DFT results

According to DFT (PBEsol), Ru2VTa [P4/mmm, No. 123] (ε_biax = -1.5% in the (001) plane) has a volume of 14 Å³ per atom.